Simulation summary

compound	space group	system	theory	remark	overall reaction energy, normalised to the number of atoms removed [eV]
InF3 (bulk)	R-3c	etch reaction InF3(s) + PMe3(g) → InF3(PMe3)(g)	RPBE//r2SCAN+rVV10	only r2SCAN+rVV10 has a lab check's verdict	0.64
MgCl2 (bulk)	R-3m	etch reaction MgCl2(s) + Hhfac(g) → MgCl(hfac)(g) + HCl(g)	ωB97M-V//r2SCAN+rVV10	only r2SCAN+rVV10 has a lab check's verdict	2.00
NiCl2 (10-14)	-	reaction Ni* + 2 Cl* + Hhfac(g) → Ni vacancy + NiCl(hfac)(g) + HCl(g) at a top Ni atom (originally bonded to 5 Cl), 1.44 nm^2 surface supercell	r2SCAN+rVV10	this method missed its lab check on which materials etch	3.13
MgF2 (bulk)	P42/mnm	etch reaction MgF2(s) + TMEDA(g) → MgF2(TMEDA)(g) (TMEDA = tetramethylethylenediamine)	ωB97M-V//r2SCAN+rVV10	only r2SCAN+rVV10 has a lab check's verdict	1.94
amorphous AlF3	-	reaction Al* + 3 F* + 3 HI(g) → Al vacancy + AlI3(g) + 3 HF(g) at a top Al atom (originally bonded to 5 F), 1.39 nm² cell	r2SCAN+rVV10	this method missed its lab check on which materials etch; one site of one small amorphous model	5.35
LaF3 (bulk)	P-3c1	etch reaction LaF3(s) + HNMe2(g) → LaF2(NMe2)(g) + HF(g)	ωB97M-V//r2SCAN+rVV10	only r2SCAN+rVV10 has a lab check's verdict	6.27
bulk SnF4	I4/mmm	etch reaction SnF4(s) + H(Me2amd)(g) → SnF3(Me2amd)(g) + HF(g) (Me2amd = N,N'-dimethylacetamidinate)	rev-vdW-DF2//r2SCAN+rVV10	only r2SCAN+rVV10 has a lab check's verdict	0.83
bare β-Ga2O3(010)	-	reaction Ga* + 3 HCl(g) + TMEDA(g) → Ga vacancy holding 3 H + GaCl3(TMEDA)(g) (TMEDA = tetramethylethylenediamine) at a top Ga atom (originally bonded to 3 O), 1.37 nm² cell	RPBE//r2SCAN+rVV10	not checked against measurements; the surface is metastable, as it has a lower form	-4.72
CoCl2(10-14)	-	reaction Co* + 2 Cl* + pyridine(g) → Co vacancy + CoCl2(py)(g) (py = pyridine) at a top Co atom (originally bonded to 5 Cl), 1.49 nm² cell	HSE06-D3(BJ)//r2SCAN+rVV10	not checked against measurements	1.64
fluorinated w-ZnO(10-10) (11.9 F/nm²)	-	reaction Zn* + 2 F* + 2 HNMe2(g) → Zn vacancy + Zn(NMe2)2(g) + 2 HF(g) at a top Zn atom (originally bonded to 4 F and 1 O), 1.34 nm^2 surface supercell	HSE06-D3(BJ)//r2SCAN+rVV10	r2SCAN+rVV10 missed its lab check on which materials etch; the last uptake includes an O atom's return to its site; the surface is metastable, as it has a lower form	3.78
bulk ScF3	Pm-3m	etch reaction ScF3(s) + Hacac(g) → ScF2(acac)(g) + HF(g)	rev-vdW-DF2//r2SCAN+rVV10	only r2SCAN+rVV10 has a lab check's verdict	2.45
bulk ZrF4	C2/c	etch reaction ZrF4(s) + NH3(g) → ZrF3(NH2)(g) + HF(g)	r2SCAN+rVV10	-	3.85